Calculated properties

transition-state theory with Eckart tunneling on ωB97M-V//ωB97X-D3(BJ) run on Ga(CH2)(CH3)2 + CHF3 abstraction channel of the gas-phase Ga(CH3)3 + CF3 reaction finished: log₁₀[k∞(100 °C)/(cm³ molec⁻¹ s⁻¹)] = -17.0, log₁₀[k∞(200 °C)/(cm³ molec⁻¹ s⁻¹)] = -16.4, log₁₀[k∞(300 °C)/(cm³ molec⁻¹ s⁻¹)] = -15.9, log₁₀[k∞(400 °C)/(cm³ molec⁻¹ s⁻¹)] = -15.5
transition-state theory on r²SCAN+rVV10 run on hydroxylated monoclinic HfO2(-111), with 2.3 terminal OH and 2.3 bridging OH per nm², reaction O-H* + MoCl5 → O-MoCl4* + HCl (first ligand exchange), 1.31 nm² cell (remark: this method missed its lab check on barriers; a higher saddle may lie on the way; a lower path may exist; other bonds change too) finished: log10 k_ads→TS (k in s⁻¹) at 100 °C = -2.1, log10 k_ads→TS (k in s⁻¹) at 200 °C = 1.2, log10 k_ads→TS (k in s⁻¹) at 300 °C = 3.4, log10 k_ads→TS (k in s⁻¹) at 400 °C = 4.9
RPBE//rev-vdW-DF2 run on the reaction SiH2I2* → SiHI2* + H* on Si-terminated IrSi(011) (axes b < a < c) precovered with 19.1 Ir per nm², 1.57 nm² cell (remark: the saddle has no imaginary mode on a rigid slab; the surface itself rearranges) finished: ETS relative to the gas-phase reactant = -0.19 eV
PBEsol on r²SCAN geometries run on Ta5N6 (space group P63/mcm), Mn interstitial migration (remark: not checked against measurements; a lower path may be missing; may be a little too low, as the path may rely on the cell's periodic images) finished: migration energy in the (001) plane = 4.16 eV, upper bound on the migration barrier for three-dimensional diffusion = 6.43 eV, transition-state solution energy of Mn, highest saddle, vs. elemental bulk Mn = 6.25 eV